First-principles data

| crystal | symmetry | functional | N(E) within ~0.2 eV of E<sub>F</sub> [states/eV per atom] | polarization-averaged intraband plasma energy [eV] | intraband plasma frequency ω<sub>p</sub> (E ∥ ab) [eV] | c-axis Drude plasma frequency [eV] | direction-averaged resistivity scaling figure of merit (ρ<sub>0λ</sub>) [10⁻¹⁶ Ω m²] | (ρλ)_ab [10⁻¹⁶ Ω m²] |
|---|---|---|---|---|---|---|---|---|
| YAgZnAl<sub>2</sub> | I4mm | r2SCAN | 0.368 | 5.482 | 5.586 | 5.268 | 13.38 | 13.00 |